{"formula": "tetragonal Ir5P2Y2", "sg": "#123", "xc": "r2SCAN meta-GGA", "unscreened free-carrier plasma energy ħω_p [eV]": 3.42, "minimum unscreened plasma energy over polarizations [eV]": 2.83, "ħω of the lowest plasmon [eV]": 21.65, "absorptance averaged over the solar spectrum in the opaque limit [%]": 44, "light transmittance τv of a 10 nm layer [%]": 17, "hyperbolic spectral bandwidth Δ(ħω) [eV]": 0.00}
{"formula": "tetragonal HfPSi", "sg": "#129", "xc": "r2SCAN meta-GGA", "unscreened free-carrier plasma energy ħω_p [eV]": 5.38, "minimum unscreened plasma energy over polarizations [eV]": 2.60, "ħω of the lowest plasmon [eV]": 19.63, "absorptance averaged over the solar spectrum in the opaque limit [%]": 48, "light transmittance τv of a 10 nm layer [%]": 33, "hyperbolic spectral bandwidth Δ(ħω) [eV]": 0.08}
{"formula": "orthorhombic Ni2SrZn2", "sg": "#70", "xc": "r2SCAN meta-GGA", "unscreened free-carrier plasma energy ħω_p [eV]": 3.02, "minimum unscreened plasma energy over polarizations [eV]": 2.85, "ħω of the lowest plasmon [eV]": 11.16, "−ε′/ε″ (633 nm)": 0.35, "absorptance averaged over the solar spectrum in the opaque limit [%]": 39, "light transmittance τv of a 10 nm layer [%]": 30}
{"formula": "monoclinic Ca3Ge2Pd4", "sg": "#12", "xc": "r2SCAN meta-GGA", "unscreened free-carrier plasma energy ħω_p [eV]": 4.05, "minimum unscreened plasma energy over polarizations [eV]": 1.53, "ħω of the lowest plasmon [eV]": 11.62, "−ε′/ε″ (633 nm)": 0.70, "absorptance averaged over the solar spectrum in the opaque limit [%]": 41, "light transmittance τv of a 10 nm layer [%]": 45}